First-principles data

Formula; Space group; System; Method; Remark; Result
alpha-cristobalite SiO₂ (101) surface carrying 4.9 × 10¹⁴ single silanols/cm²; -; "band of the Si-O stretch of OH bonded to Si (the higher in wavenumber of 2 such; one mode per cell) at the reacting site after the step O-H* + HfCp(NMe2)3 → O-Hf(C5H5)(NMe2)2* + HNMe2, 1.6 nm² cell"; GGA-PBEsol; "not checked against measurements; the product may have lower forms"; out-of-plane IR intensity per cell 24 km/mol
monoclinic ZrO₂; -; (C_O–Nb_Zr) defect complex, charge 0, spin 1/2, on the O site with 4 Zr at a mean 2.21 Å, about C1 symmetry, nucleus: Zr with 6 O at 2.04 to 2.29 Å and 1 C at 2.38 Å, 2.38 Å from the atom with the most spin; HSE; "hardly checked against measurements for such a metal; this charge is never the stable one; the isotropic part lacks core polarization"; ⁹¹Zr anisotropic hyperfine coupling constant b (A∥ = a + 2b) -13.1 MHz
Ga1 P1; -; (O_P–Si_Ga) defect complex, charge -1, spin 1/2, about C1 symmetry, nucleus: Ga with 4 P at 2.37 to 2.39 Å, 4.25 Å from the atom with the most spin; r2SCAN on HSE06 geometries; this charge is never the stable one; spin-up minus spin-down electron count in the atom's Voronoi cell 0.030 electrons
reaction Rh(CH2CHCH2)(CO)2* → Rh(CH2CHCH2)(CO)* + CO* on Si-terminated MnP-type RhSi(011) (axes b < a < c) precovered with 3.8 CH2CHCH2 per nm²; -; 1.58 nm² cell; harmonic transition-state theory on rev-vdW-DF2; "this method missed its lab check on clean surfaces' barriers; the layer has a lower arrangement that the search missed; the layer rearranges into a higher form than its reference, and a lower one may exist; may be too fast, as any rise to the separated fragments isn't counted"; "log10(k_1/s⁻¹), forward step, T = 200 °C 10.9; log10(k_1/s⁻¹), forward step, T = 300 °C 11.5; log10(k_1/s⁻¹), forward step, T = 400 °C 11.9"
gas-phase Si₂H₆ oxidative addition to Ir(Me-amd)(CO)₂ (product Ir(Me-amd)(SiH₃)₂(CO)₂); -; Me-amd: N,N'-dimethylacetamidinate; r2SCAN-D4//ωB97X-D3(BJ); the same calculation in ωB97M-V missed its lab check on transition metals' reaction enthalpies; reaction enthalpy ΔH_r (298 K) -92.5 kJ mol⁻¹
clean (110) surface of InP; -; "etch step (*Cl)(*PCl)InCl2 → the surface without it + InCl3(g) (InCl3 leaving; once the site has reacted with 3 Cl2), 1.47 nm² cell"; HSE06-D3(BJ)//r2SCAN+rVV10; "not checked against measurements; a lower path may exist; it's only for a move to another site; the saddle may be that of another motion"; "kinetic barrier 0.62 eV; reverse reaction barrier with the products still adsorbed 0.62 eV; overall barrier including desorption (largest rise from any state to a later one) 1.82 eV"
Cu; Fm3̄m, #225; solute Bi on the (111) surface, unreconstructed, with the B step (close-packed, with a triangular microfacet), on the vicinal (332) surface with terraces 11.7 Å wide, one Bi per 7.6 Å of step, with Bi attached to the step as an adatom; GGA-PBEsol; converged only to about 0.04 eV; work-function shift Δφ with respect to the clean surface -0.11 eV
an adatom of Pd on free-standing monolayer 1T-ZrSe2; -; -; r2SCAN+rVV10; "the carrier is lower when delocalised; such values missed their lab check"; "(2+/0) transition level above the valence band -0.56 eV; (2+/0) transition level below the conduction band 1.40 eV; Fermi-level position of the +2/0 charge-state transition, with the vacuum level as zero -6.55 eV"